DFT results

Crystal, Space group, Functional, Result
Ca3 La1 Ni2, No. 12, r²SCAN+rVV10, stiffness matrix element C11 44.6 GPa; stiffness matrix element C12 18.8 GPa; stiffness matrix element C13 14.4 GPa; stiffness matrix element C22 52.6 GPa; stiffness matrix element C23 20.7 GPa; stiffness matrix element C33 50.0 GPa
Ga2 Rh1 Sc1, No. 63, DFT (r2SCAN), Vzz(Sc) -2.99 ×10²¹ V/m²; Sc-site field-gradient asymmetry parameter 0.71; magnitude of the Sc quadrupole coupling constant 15.9 MHz; frequency of the uppermost Sc NQR line 3.23 MHz; Vzz(Rh) 4.00 ×10²¹ V/m²; Rh-site field-gradient asymmetry parameter 0.96
Cu1 Ni3 Sn4 Sr2, No. 115, DFT (r2SCAN), magnitude of the Cu quadrupole coupling constant 6.04 MHz; frequency of the uppermost Cu NQR line 3.02 MHz
Ge3 Rh2 Ru1 Sc3, No. 38, DFT (r2SCAN), number of electrons in occupied 3d states per Sc atom 1.8; occupied Sc 3d band centre relative to EF -2.16 eV; number of electrons in occupied 4d states per Ru atom 7.5; occupied Ru 4d band centre relative to EF -2.29 eV; number of electrons in occupied 4d states per Rh atom 8.3; occupied Rh 4d band centre relative to EF -2.77 eV
Br6 Li2 Pb1 Sn1, No. 146, hybrid DFT (HSE06), computed band gap Eg 3.87 eV
MgCo2Ga, P4/mmm, DFT (r2SCAN), unscreened Drude plasma energy 4.11 eV; lowest of the three principal unscreened plasma energies 3.91 eV; energy of the lowest plasmon mode 16.57 eV; negative of the ratio of the real to the imaginary part of the permittivity at 633 nm 0.10; total solar absorptance of an opaque surface 45 %; visible light transmission (VLT) through a 10 nm film 24 %
In5Bi3, Cmmm, r²SCAN+rVV10, bulk resistivity times mean free path along the axis where the product is largest 13.0 ×10⁻¹⁶ Ω m²
O6 Pa1 Ta1 V1, No. 163, r²SCAN+U, average Bader charge of Pa 2.94 e; average Bader charge of Ta 2.95 e; average Bader charge of V 1.63 e; average Bader charge of O -1.25 e